Calculated properties

r²SCAN run on (201) BeAl2C2 surface [P-4m2] finished: surface energy = 1.94 J/m2
r²SCAN run on (10-10) dysprosium oxysulfide surface [P6_3/mmc] finished: surface energy = 1.00 J/m2
GGA-PBEsol run on (211) PdPt3Hg4 surface [P4/mmm] finished: surface energy = 1.13 J/m2
r²SCAN run on Ga3AlP4 [I-42m], (211) surface finished: surface energy = 1.12 J/m2
r2SCAN+rVV10 run on Na2Ba9Sn3O4 [Cmmm], (010) surface finished: surface energy = 0.56 J/m2
r²SCAN run on (111) Co7Al surface [Fm-3m] finished: surface energy = 2.33 J/m2
r²SCAN run on (100) TlTe2 surface [I4/mcm] (remark: perhaps lowered by a distortion) finished: surface energy = 0.14 J/m2
r2SCAN+rVV10 run on (11-20) Nb3SeS3 surface [P6_3/m] finished: surface energy = 0.96 J/m2
GGA-PBEsol run on V3IrAl2 [P6/mmm], (11-21) surface finished: surface energy = 2.38 J/m2
r²SCAN run on (010) TiIr surface [Cmcm] finished: surface energy = 1.89 J/m2
r2SCAN+rVV10 run on (0001) Na2Sr4Zn5Si5 surface [R3m] finished: surface energy = 0.27 J/m2
r²SCAN run on (011) MnFe6Al surface [Cmmm] finished: surface energy = 2.35 J/m2
r²SCAN run on (0001) InSn4Te2 surface [R-3m] finished: surface energy = 0.03 J/m2
r2SCAN+D4 run on Pa4SeS [P4/nmm], (001) surface finished: surface energy = 0.42 J/m2
r²SCAN run on Rb4NaTiWO3F9 [Pm], (101) surface finished: surface energy = 0.25 J/m2
r²SCAN run on (111) Ta2WC3 surface [Pnma] finished: surface energy = 2.95 J/m2
r²SCAN run on (11-20) Ge2Ta9S6 surface [P-62m] finished: surface energy = 0.88 J/m2
r²SCAN run on (001) Mg2Pt4As surface [P4/mmm] finished: surface energy = 0.53 J/m2
r2SCAN+rVV10 run on (101) ordered IrTe1.5Se1.5 surface [P2_1] (remark: may be polar) finished: surface energy = 0.80 J/m2
r²SCAN run on (001) LaYTiO5 surface [P2_1/m] finished: surface energy = 0.43 J/m2
r²SCAN run on (120) Sr3WN4 surface [Pmn2_1] finished: surface energy = 0.76 J/m2
r2SCAN+rVV10 run on (211) MgBe31C16 surface [I-43m] finished: surface energy = 2.67 J/m2
r²SCAN run on CuAlBPN4 [I-4], (112) surface (remark: may be polar) finished: surface energy = 2.12 J/m2
r²SCAN run on Ti2Fe2Os2AlSb [P-4m2], (100) surface, no spin (remark: may be polar) finished: surface energy = 2.54 J/m2